Q: What does HSE06 ΔSCF on r²SCAN+rVV10 geometries give for a surface Hf atom (bonded to 7 O; 1.6 Å below the adsorbate-free surface's top heavy atom) beside intact adsorbed SiH2(NMe2)2 on monoclinic HfO₂(-111) hydroxylated to 2.3 bridged and 2.3 terminal OH groups/nm² (coverage 0.76 × 10¹⁴ cm⁻²) (remark: its lab check passed, but had no case like this; its calibration, in a metal, may not carry over; a bond of the surface opens; less sure for a transition metal in a compound)?
A: The Hf 4f7/2 BE (vs. E_vac of the adsorbate-free surface, one-point calibration to experiment) is 21.22 eV.